Computed values

With r2SCAN meta-GGA, we obtain for Na4NiO4 in P-1 an atomic volume of 12.9 Å^3/atom.
With r2SCAN meta-GGA, we obtain for tetragonal Os2LaSi2 in I4/mmm an atomic volume of 18.2 Å^3/atom.